Simulation summary

formula  symmetry  system  method  remark  result
rutile titania  P4_2/mnm  Hg substituting for Ti (Hg_Ti), net spin 1 μB at charge +1 and 0 μB at charge 0  HISS  one charge is never the lowest (negative U); depends on the cell's size  mass-weighted displacement ΔQ between charge states +1 and 0 1.60 amu^½ Å; largest single-atom relaxation between charge states +1 and 0 0.14 Å
corundum (aluminum oxide)  -  defect pair of Ga substituting for Al and N substituting for O (Ga_Al–N_O), charge +3, atom: O with 1 N at 1.49 Å and 3 Al at 1.86 to 2.18 Å, 1.5 Å from the defect  r²SCAN  -  ground-state partial charge on oxygen from Bader analysis -1.08 e; Δq_Bader(O) relative to the pristine bulk 0.60 e
amorphous Ga-Zn-O with Ga:Zn = 1:2  -  H atom (of a hydroxyl; nearest O at 0.969 and 2.42 Å; its O has Zn at 2.01 Å (which has 4 O), Zn at 2.04 Å (4 O), Zn at 2.05 Å (4 O)) at interstitial H (charge +1; as a hydroxyl; nearest metals Zn at 2.4 Å, Zn at 2.5 Å, Zn at 2.6 Å, Zn at 3.2 Å and Zn at 3.2 Å)  HSE06 on r²SCAN geometries  such values missed their lab check, which had only other elements; a learned potential made the glass  ²H C_Q 0.295 MHz; asymmetry parameter η of the electric field gradient tensor 0.04
Sr/Mo co-doped tetragonal ZrO2 (P42/nmc) with 3.12% Sr and 3.12% Mo on the cation sites  -  stress-free, one quasi-random Zr30SrMoO64 cell  r²SCAN+rVV10  this method missed its lab check  energy referenced to the polar Pca21 structure -0.5 meV per formula unit
equilibrium in water between reactants [WO2(C2O4)(OH)(H2O)]⁻ + C2H2O4 and products [WO2(C2HO4)(C2O4)(H2O)]⁻ + H2O  -  ligand, in any protonation state: oxalate  r²SCAN-D4/SMD//B3LYP-D4 with 12 explicit outer waters  not checked against measurements, and ωB97M-V/SMD's mean absolute error on binding constants is 2.5 log units; a structure keeps a stray imaginary mode; a species may have a lower form  logarithm of the equilibrium constant (log_10 K) at 25 °C -8.4
amorphous HfO2 with 6.7×10¹⁴ F atoms/cm²  -  etch step *HfF4 + HCl(g) → *HfF4-Cl + H (on 1 O), where Cl is shared with Hf (HCl splitting its H-Cl bond), at a site where one Hf atom starts bonded to O at 1.96, O at 2.03, O at 2.03, F at 2.16, F at 2.18, F at 2.25, F at 2.43 Å, 1.19 nm² cell  rev-vdW-DF2//r²SCAN+rVV10  not checked against measurements; a barrierless path may exist; a higher saddle may lie on the way; one patch of a glass that a learned potential made; one site of one small amorphous model; the saddle covers only a later part of the step; the saddle may be that of another motion; the surface is metastable, as it has a lower form  barrier height measured from the initial state of the reaction path 0.37 eV; E_TS relative to the separated reactants -0.44 eV
CH3 adsorbed on the Al-terminated Ni2Al3(10-11) surface  -  -  RPBE//rev-vdW-DF2  the same calculation in rev-vdW-DF2 missed its lab check  adsorbate binding energy (negative = attractive) -2.27 eV; formation energy referenced to gas-phase CH4 and H2 0.11 eV
α-cristobalite SiO2(101) with a single-silanol density of 4.9 nm⁻²  -  band of the bend of OH bonded to Si and Sn (one mode per cell) at the reacting site after the step Sn-O-H* + HfCl4 → Sn-O-HfCl3* + HCl (earlier: SnCl4 binds at O-H and loses Cl as HCl, then H2O replaces the grafted group's Cl with OH, releasing HCl (three times)), 1.6 nm² cell  rev-vdW-DF2  not checked against measurements; the product may have lower forms  infrared band strength per cell for out-of-plane polarisation 85 km/mol
TaN (tantalum mononitride)  P-6m2  Mn substituting for Ta (Mn_Ta)  PBEsol on r²SCAN geometries  not checked against measurements  solution energy of Mn relative to bulk Mn and bulk Ta 2.29 eV
single cobalt atom on the (110) face of rhodium  -  -  r²SCAN+rVV10  this method missed its lab check on metal adatoms; the slab's magnetism may be an artefact  energy change on adsorbing an isolated atom on the surface (negative if bound) -4.551 eV
polar orthorhombic (Pca21) HfO2 with La on 12.5% of the cation sites and compensating vacancies on 3.12% of the O sites  -  (001) film at +2% biaxial strain, one quasi-random Hf28La4O62 cell, single domain, axis 1 the long one and 3 along the polarization as counted from fluorite  r²SCAN+rVV10  not checked against measurements; the polar phase is strongly distorted  d33,eff of a clamped film along the film normal -3.95 pm/V
amorphous In-Ga oxide (In:Ga = 1:2)  -  24 In atoms, defect-free, quenched sample 7  HSE06 on r²SCAN geometries  such values missed their lab check, which had only other elements; a learned potential made the glass  average magnitude of the ¹¹⁵In quadrupole coupling constant C_Q over all In atoms 253 MHz; mean absolute value of C_Q (e²qQ/h) for ¹¹⁵In in the 9 InO5 polyhedra 254 MHz; mean absolute value of C_Q (e²qQ/h) for ¹¹⁵In in the 13 InO6 polyhedra 246 MHz
TiSi2  Cmcm  interstitial Br, most stable site, Br takes a site of Si and pushes that atom out, Br next to 6 Ti and 7 Si, host Si displaced off the lattice sites, Br taken from HBr with release of H2  r²SCAN  not checked against measurements; the lowest interstitial has a host atom off its site, which may take a high barrier to reach  heat of solution without zero-point correction 7.88 eV; ZPE-corrected solution energy 7.88 eV
amorphous Ga-Zn oxide (Ga:Zn = 1:1)  -  O atom (bonded to 2 Ga and 1 Zn; 3.22 Å from the defect) at interstitial H (charge -1; as a hydroxyl; nearest metals Zn at 2.5 Å, Zn at 2.6 Å, Zn at 3.0 Å, Ga at 3.0 Å and Zn at 3.2 Å)  LAK on r²SCAN geometries  such values missed their lab check; a learned potential made the glass; metals trap two of the electrons  ¹⁷O QCC (C_Q) 3.96 MHz
amorphous In-Ga oxide (In:Ga = 2:1)  -  O atom (neighbours Ga at 1.82 Å (which has 4 O), In at 2.04 Å (5 O), In at 2.19 Å (6 O)), defect-free, quenched sample 4, 1 eV broadening, energy scale calibrated to ZnO's measured peak  r²SCAN with half a core hole  such values missed their lab check; a learned potential made the glass  X-ray absorption onset E_onset at the O K edge (0.25 Mb criterion) 531.82 eV; O K-edge XAS centroid (528–548 eV) 538.85 eV; O K-edge XANES peak energy (peak 1 of 4) 533.9 eV; O K-edge absorption peak energy (2nd of 4 peaks) 537.6 eV; O K-edge photoabsorption peak location (no. 3 of 4) 540.6 eV; E_peak (O K-edge XAS, peak 4 of 4) 544.4 eV
CF2 adsorption on AlN(10-10) bearing Al–NH2 and N–H terminations, one per top atom  -  coverage 1.08 per nm², intact  rev-vdW-DF2//r²SCAN+rVV10  not checked against measurements; at best metastable, as a reacted form is lower in r2SCAN+rVV10  electronic adsorption energy ΔE_ads, exothermic negative -1.10 eV
amorphous In-Ga-Zn-O (In:Ga:Zn = 5:1:3)  -  Ga atom (with a share of the trapped electrons; neighbours O at 1.81, 1.86 and 1.89 Å; nearest metal In at 2.66 Å; 2.52 Å from the defect) at an O vacancy holding one H (charge -1; as H on metal; the missing O was bonded to 1 In, 1 Ga and 1 Zn; nearest metals Zn at 1.5 Å, In at 2.1 Å, Ga at 2.5 Å, Zn at 3.3 Å and Zn at 3.4 Å)  r²SCAN ΔSCF  not checked against measurements; a learned potential made the glass; it may ionize in a larger cell; metals trap two of the electrons, and in HSE06 such forms are almost never as stable as charge +1; without the cell's charged background, about 0.2 eV higher per unit of positive charge  ΔBE(Ga 2p) relative to the Ga mean in the defect-free film -0.74 eV
wurtzite ZnO(0001) with a bridging hydroxyl coverage of 5.6 OH/nm²  -  reaction O-SnBr3* + H2O → O-SnBr2(OH)* + HBr (co-reactant's ligand exchange; following O-H* + SnBr4 → O-SnBr3* + HBr; the grafted Sn is bonded to one O and one OH of the surface), 1.08 nm² cell  rev-vdW-DF2//r²SCAN+rVV10  not checked against measurements; the polar slab has an unscreened field; the reference surface relaxed to a lower form  reactant adsorption energy (negative if bound) -1.23 eV
polar orthorhombic Hf0.5Zr0.5O2 (space group Pca2_1) with 3.12% of the cations replaced by Mg and 6.25% by Ta  -  stress-free, one quasi-random Zr15Hf14Ta2MgO64 cell  HSE06  not checked against measurements  cell parameter a 5.250 Å; b-axis lattice parameter 5.030 Å; c-axis lattice constant 5.063 Å
H transfer from adsorbed N(CH3)2 to the Ni/Si-terminated NiSi(010) surface (unit cell with b < a < c) to give CH3NCH2* and H*  -  -  rev-vdW-DF2  the barrier may be too low, as DFT didn't follow the whole path  C-H bond length in the transition state (breaking bond) 1.93 Å; TS imaginary mode frequency with a frozen slab (absolute value) 92 cm⁻¹; transition-state net Bader charge of the adsorbate -0.79 e; ZPE(TS) − ZPE(reactant state) -0.12 eV
Si(100)-(2×1):F with one F on each dimer atom  -  etch step (*Si)2(*SiF)GeF + HF(g) → (*Si)2GeF2 + *SiHF (HF breaking the Ge-Si dimer bond; Ge in place of the reacting Si atom), 1.18 nm² cell  r²SCAN+rVV10  this method missed its lab check on barriers  activation energy from the adsorbed state 1.73 eV
gas-phase dissociative ionization e⁻ + YCl2(OtBu) → YCl(OtBu)⁺ + Cl + 2 e⁻  -  -  PBE0-D3(BJ)//ωB97X-D3(BJ)  not checked against measurements  thermochemical threshold at 0 K 11.05 eV
bare Cu(111) surface  -  surface Cu atom (bonded to H and 9 Cu, and to Si of the adsorbate; 0.1 Å above the adsorbate-free surface's top heavy atom; one of 2 alike) beside intact adsorbed SiH2(NHtBu)2, coverage 0.67 per nm²  r²SCAN ΔSCF on r²SCAN+rVV10 geometries  its lab check passed, but had no case like this  binding energy of the Cu 2p3/2 photoemission line (zero at the Fermi level, calibrated using one measured line) 933.28 eV; XPS chemical shift of Cu 2p3/2 from the substrate component 0.48 eV; Cu 2p3/2 initial-state shift vs. the substrate line 0.64 eV; final-state relaxation term in BE(Cu 2p3/2) − BE(substrate Cu 2p3/2) -0.16 eV
polar orthorhombic (Pca21) HfO2 with Gd on 6.25% of the cation sites and compensating vacancies on 1.56% of the O sites  -  (111) film at -2% biaxial strain, one quasi-random Hf30Gd2O63 cell, uniform polarization reversal with oxygen crossing the cation planes, through Pbcm  HSE06 on r²SCAN+rVV10 geometries  4f levels left out  calculated energy band gap (at the transition state) 4.80 eV
WSe2 (tungsten diselenide)  -  recoil event initiated on the tungsten sublattice, 2H polytype, bonded to 6 Se, 150-atom cell at 0 K, at r2SCAN+rVV10's lattice, kicked about 3° off the line of one of its bonds, away from that neighbour, 42° from pointing at a bonded neighbour, 47° from the c axis, on a line that passes 1.4 Å from the Se atom 3.9 Å ahead, one trajectory after a recoil of 24.8 eV  r²SCAN molecular dynamics  -  kinetic energy of the primary knock-on atom at 96.32 fs 1.19 eV; kinetic energy of the primary knock-on atom at 143.34 fs 0.67 eV; kinetic energy of the primary knock-on atom at 210.89 fs 0.33 eV; kinetic energy of the primary knock-on atom at 320.12 fs 0.36 eV; kinetic energy of the primary knock-on atom at 473.75 fs 0.32 eV; kinetic energy of the primary knock-on atom at 706.25 fs 0.41 eV
MgO (magnesia)  -  defect pair of N substituting for O and Ti substituting for Mg (N_O–Ti_Mg), charge -1, spin 1, about C2 symmetry, nucleus: Mg with 1 N at 2.07 Å and 5 O at 2.13 to 2.15 Å, 2.93 Å from the atom with the most spin, mean of 2 alike  HSE06  the isotropic part lacks core polarization  magnesium-25 hyperfine interaction along the principal axis of weakest coupling -0.26 MHz; ²⁵Mg A-tensor eigenvalue ranked second by absolute value -0.30 MHz; largest-magnitude ²⁵Mg A-tensor eigenvalue -0.74 MHz
Si-H bond cleavage in SiH(SiH3)2-H (Si cluster model) by aqueous HF  -  2 further explicit waters, etchant at 1 mol/L, associative path  r²SCAN-D4/SMD//B3LYP-D4  this method missed its lab check; in ωB97M-V/SMD it lies below a neighboring minimum, so is no barrier from that side  Gibbs free energy of TS2 (Si–H bond cleavage with H transfer) relative to the separated reactants at 25 °C 103.9 kJ/mol
Ru (ruthenium metal)  P6_3/mmc  (0001) cleavage through a layer of substitutional Al on Ru sites, 5.26 Al per nm² or 1 per 3 primitive cells of the plane, neutral cell, cut between atomic planes 2.13 Å apart  r²SCAN+rVV10 on r²SCAN geometries  not checked against measurements  change in work of separation per Al solute atom vs. the undoped crystal, without surface relaxation -1.21 eV; σ_max of the rigid traction–separation curve (estimated at the r²SCAN peak position) 37.5 GPa; relative change in maximum cleavage stress with respect to the pristine crystal, estimated at the separation where the r²SCAN traction peaks -10.7 %
amorphous Ga2O3  -  defect-free  HSE06 on r²SCAN geometries  such values missed their lab check; a learned potential made the glass  average magnitude of the ¹⁷O quadrupole coupling constant C_Q (mean of 8 melt-quenched structures) 5.29 MHz; average magnitude of the ¹⁷O quadrupole coupling constant C_Q, lowest of 8 melt-quenched structures 5.14 MHz; site-averaged absolute NQCC (C_Q) of O-17, maximum among 8 quenched structures 5.43 MHz; 1σ of the mean absolute ¹⁷O C_Q over 8 quenched samples 0.09 MHz; mean size of the quadrupole coupling C_Q of ⁷¹Ga, mean over 8 quenched samples 17.2 MHz; mean size of the quadrupole coupling C_Q of ⁷¹Ga, lowest of 8 quenched samples 16.6 MHz
180° domain wall on (110) in polar orthorhombic (Pca21) ZrO2  -  a twin that exchanges a and b, by the operation (b,a,-c)  r²SCAN  not checked against measurements  domain wall formation energy (DWE) 473.4 mJ/m²; E_m of the whole wall for one step, with O retained in its cation tetrahedron 48.0 mJ/m²; change of P across the DW, with O remaining inside its cation tetrahedron 103.1 μC/cm2
amorphous In-Ga-O with In:Ga = 3:1  -  In atom (bonded to 6 O at 2.13 to 2.33 Å), defect-free, quenched sample 7  HSE06 on r²SCAN geometries  such values missed their lab check, which had only other elements; a learned potential made the glass; the sign means little, as η is near 1  ¹¹⁵In NQCC (C_Q) 217 MHz
Ni2Si (dinickel silicide)  Pnma  one extra Ru atom, having taken the site of one Ni, which it pushed off  r²SCAN  -  partial charge on ruthenium from Bader analysis -0.47 e; magnetic moment on the Ru atom 0 μ_B; defect relaxation volume 21.4 Å³; nearest Ru–Si separation 2.37 Å; nearest Ru–Ni separation 2.64 Å